1. BiSbSe2Te, 2D form, +2% equibiaxial in-plane strain: GGA-PBEsol lowest optical phonon at the zone centre (negative if imaginary) 46.34 cm⁻¹
2. cubic sodium thioantimonate: AM05 energy of formation -0.77 eV/atom
3. tetragonal ordered Sn0.25Si0.75 [P-4m2]: GGA-PBEsol density 3.627 g/cm³, mean distance to the nearest neighbour 2.432 Å, lattice constant a 4.025 Å, lattice constant c 5.736 Å, mean distance from the Sn site to its 4 nearest neighbours 2.556 Å
4. orthorhombic ordered In0.5Ga0.5Te [I222], +2% biaxial strain parallel to (010): MACE-MPA-0 (machine-learned potential) energy relative to the unstrained cell 3.432 meV/atom, mean in-plane stress, positive in tension 0.868 GPa